DFT results

WVSi$_{2}$C$_{4}$ in P3m1, neutral Va$_{C}$ (next to 3 Si and 1 V), 32-atom host supercell, chemical potentials taken from the elemental phases; DFT-PBE; formation energy 1.8 eV
half-Heusler BiNiY, neutral Y$_{i}$, 24-atom host supercell, chemical potentials taken from the elemental phases; DFT-PBE (remark: doubtful: it includes the strain energy of another functional's geometry); formation energy 3.7 eV
ordered Ge$_{0.125}$Si$_{0.875}$ in C2/m, neutral Va$_{Ge}$, 32-atom simulation cell, Ge-rich chemical potentials; optB88-vdW (remark: doubtful: it includes the strain energy of another functional's geometry); formation energy 3.1 eV
WZrN$_{2}$ in P3, neutral Va$_{N}$, 36-atom host supercell, chemical potentials taken from the elemental phases; DFT-PBEsol; formation energy 2.4 eV
Al$_{4}$Ba in I4/mmm, neutral Va$_{Al}$ (5-fold site), 45-atom simulation cell, Al-rich chemical potentials; DFT (r2SCAN) (remark: doubtful); formation energy 1.5 eV
ordered Ga$_{0.2}$Al$_{0.8}$As in Imm2, neutral As$_{Al}$ (site 2 of 2), 30-atom host supercell, chemical potentials taken from the elemental phases; PBE+D3(BJ) (remark: doubtful: it includes the strain energy of another functional's geometry); formation energy 2.1 eV
C54 titanium digermanide, neutral Va$_{Ti}$, 36-atom simulation cell, Ti-rich chemical potentials; DFT (LDA); formation energy 3.4 eV
Ag$_{2}$NaLiO$_{2}$ in C2/c, neutral Ag$_{Na}$, 24-atom host supercell, chemical potentials taken from the elemental phases; PBE+D3 (remark: doubtful: it includes the strain energy of another functional's geometry); formation energy 1.8 eV
Zn3S2Se in P3m1, neutral Zn interstitial, 36-atom cell, from the pure elements; DFT-PBEsol; formation energy 3.0 eV
VSi$_{3}$C$_{4}$ in P3m1, neutral Va$_{C}$ (site 2 of 4), 32-atom host supercell, chemical potentials taken from the elemental phases; DFT-PBE; formation energy 2.2 eV
Hf$_{2}$MgN$_{3}$I in P4/mmm, neutral Va$_{N}$ (6-fold site), 28-atom host supercell, chemical potentials taken from the elemental phases; DFT-PBEsol; formation energy 3.8 eV
α-rhombohedral boron, neutral Li$_{i}$, 48-atom host supercell, chemical potentials taken from the elemental phases; DFT-PBEsol; formation energy 0.6 eV
HfSSe, neutral Se vacancy in a sheet, 36-atom cell, from the pure elements; SevenNet-l3i5+D3(BJ) (machine-learned potential); formation energy 2.2 eV
ordered Ga$_{0.5}$Al$_{0.5}$N in P3m1, neutral Va$_{N}$ (next to 1 Al and 3 Ga), biaxially strained by +0.5% in the (0001) plane, supercell of 36 atoms, pure-element chemical potentials; DFT-PBEsol; formation energy 4.4 eV
ordered ZnS$_{0.5}$Se$_{0.5}$ in R3m, neutral Va$_{S}$, 28-atom host supercell, chemical potentials taken from the elemental phases; DFT (r2SCAN); formation energy 4.1 eV
NiVSi in F-43m, neutral vanadium interstitial, 24-atom host supercell, chemical potentials taken from the elemental phases; DFT-PBE; formation energy 0.4 eV
Mo$_{2}$GaLiO$_{8}$ in P-1, neutral Va$_{O}$ (site 6 of 8), 24-atom host supercell, chemical potentials taken from the elemental phases; DFT (LDA) (remark: doubtful: it includes the strain energy of another functional's geometry); formation energy 5.4 eV
Ti$_{3}$WC$_{4}$ in R-3m, neutral C$_{i}$, 32-atom host supercell, chemical potentials taken from the elemental phases; DFT (LDA) (remark: doubtful: it includes the strain energy of another functional's geometry); formation energy 4.2 eV
TaSiAs in P4/nmm, neutral B$_{i}$, biaxially strained by +1% in the (001) plane, supercell of 24 atoms, pure-element chemical potentials; DFT-PBEsol; formation energy 2.6 eV
B2 ScAg in Pm-3m, neutral Ag vacancy, 32-atom cell, Sc-rich; MACE-MPA-0 (machine-learned potential); formation energy 0.9 eV
ordered In$_{0.5}$Al$_{0.5}$N in P3m1, neutral Al$_{In}$, 36-atom host supercell, chemical potentials taken from the elemental phases; MACE-MPA-0 (machine-learned potential); formation energy -3.2 eV
HfGe2 in Cmcm, neutral H interstitial, 30-atom cell, Ge-rich; MACE-MPA-0 (machine-learned potential); formation energy 0.7 eV
GaIn$_{2}$PAs$_{2}$ in P3m1, neutral In$_{As}$ (next to 4 In), 24-atom host supercell, chemical potentials taken from the elemental phases; PET-MAD-S 1.6 (machine-learned potential); formation energy 2.3 eV
Sn$_{2}$CdMgO$_{6}$ in R3, neutral Va$_{Cd}$, 40-atom host supercell, chemical potentials taken from the elemental phases; PBE+D3 (remark: doubtful: it includes the strain energy of another functional's geometry); formation energy 6.2 eV
SnGeSi$_{4}$ in P-1, neutral Va$_{Sn}$, 36-atom host supercell, chemical potentials taken from the elemental phases; DFT (r2SCAN) (remark: doubtful: it includes the strain energy of another functional's geometry); formation energy 3.7 eV
VScB$_{4}$ in Pmmm, neutral Va$_{B}$ (site 2 of 2), 24-atom host supercell, chemical potentials taken from the elemental phases; revPBE (remark: doubtful: it includes the strain energy of another functional's geometry); formation energy 3.0 eV
ordered Al$_{0.5}$Ga$_{1.5}$O$_{3}$ in Cm, neutral Va$_{O}$ (site 6 of 6), 30-atom host supercell, chemical potentials taken from the elemental phases; revTPSS (remark: doubtful: it includes the strain energy of another functional's geometry); formation energy 4.8 eV
In$_{6}$N$_{2}$As$_{3}$Sb in P3m1, neutral Va$_{As}$ (site 3 of 3), 36-atom host supercell, chemical potentials taken from the elemental phases; DFT (LDA) (remark: doubtful); formation energy 1.5 eV
SnSi$_{2}$Ge$_{3}$ in P3m1, neutral Va$_{Si}$ (site 2 of 2), 24-atom host supercell, chemical potentials taken from the elemental phases; DFT-PBE; formation energy 2.0 eV
MgCaH$_{4}$ in P2$_{1}$/m, neutral Va$_{Ca}$, 24-atom host supercell, chemical potentials taken from the elemental phases; DFT-PBE; formation energy 3.3 eV
Ga$_{2}$AsBi in R3m, neutral Ga$_{i}$, 28-atom host supercell, chemical potentials taken from the elemental phases; DFT (LDA); formation energy 1.3 eV
Pb$_{3}$C$_{2}$Ge in P3m1, neutral Va$_{Ge}$, 24-atom host supercell, chemical potentials taken from the elemental phases; DFT-PBE; formation energy -1.4 eV